Crystal	Method	Remark	Electron barrier [eV]	Hole barrier [eV]
ScIr/3C-SiC (110)	r2SCAN with HSE06 band edges	this method failed its lab check	-0.20	2.43
Cr/AlGaN$_2$ (0001)	r2SCAN with HSE06 band edges	this method failed its lab check	1.48	2.70
rhombohedral barium hexafluorostannate (10-10) with a hexagonal molybdenum phosphide (10-10) overlayer	r2SCAN+rVV10 with HSE06 band edges	this method failed a lab check: a barrier's change between two metals on one substrate	2.04	5.71
TbHg (110) on top of GdGaO$_3$ (100)	r2SCAN+rVV10 with HSE06 band edges	this method failed a lab check: a barrier's change between two metals on one substrate; 4f levels left out	1.22	4.61